First-principles data

Within DD-PBE0 on HSE06 geometries, the (Ga(Si) + Ga(Si)) complex in Si (charge -1, spin 1/2, about D3d symmetry, nucleus: Si with 4 Si at 2.34 to 2.36 Å, 3.88 Å from the atom with the most spin, mean of 12 alike) is found to have a ∫(ρ↑ − ρ↓) dV over the atom's Voronoi cell of 0.001 electrons.